When the reaction H2* → 2 H* on Al-terminated θ-CuAl2(001) is calculated with RPBE//rev-vdW-DF2 (remark: not checked against measurements), the reaction energy with each species adsorbed separately is -0.07 eV.